Cd5S2Se3 (Imm2), (100) surface, 4.2 Å film; r2SCAN meta-GGA; calculated E$_{g}$ 2.37 eV